In4RhCa in Pmma, tin atom occupying an indium lattice site (next to 2 Ca, 8 In and 2 Rh), 1 in 16 by PBEsol -> density of states within about 0.4 eV of the Fermi level 0.253 states/eV per atom
MgRuAs in Pnma, neutral O interstitial, 24-atom cell by r²SCAN-L -> density of states within about 0.4 eV of the Fermi level 0.424 states/eV per atom